Calculated properties

HSE06 gives interstitial C near the interface of amorphous SiO2 on amorphous InGaZnO4 (1.4 Å into the amorphous InGaZnO4 from interface 2, bonded to 1 Ga + 2 O at charge +2, bonded to 2 O + 1 Zn at charge 0) (remark: one site in one model; shallow levels aren't counted; includes a wider rearrangement of the stack; the defect moves or rebonds away from this site) a stable charge state q at E_F = E_V (amorphous InGaZnO4) of 2 e and an equilibrium defect charge in the n-type limit, E_F = E_C of amorphous InGaZnO4 of 0.00 e.

HISS gives substitutional N on an O site near the amorphous Al2O3/amorphous InGaZnO4 interface (mixed Ga/In/Zn coordination (1/2/1), 2.7 Å inside a-InGaZnO4 from interface 2) (remark: one site in one model; shallow levels aren't counted; the defect moves or rebonds away from this site; includes a wider rearrangement of the stack; a more oxidized form may be more stable) a stable charge state q at E_F = E_V (amorphous InGaZnO4) of 5 e and an equilibrium defect charge in the n-type limit, E_F = E_C of amorphous InGaZnO4 of -1 e.